{"formula": "monoclinic Co2GaGe", "sg": "P21, No. 4", "case": "(100) surface", "xc": "RPBE", "RPBE E_ads(H2, molecular) [eV]": -0.45}
{"formula": "NiAs-type cobalt monoantimonide", "sg": "P63/mmc, No. 194", "case": "(10-11) surface", "xc": "RPBE", "RPBE E_ads(H2, molecular) [eV]": -0.06}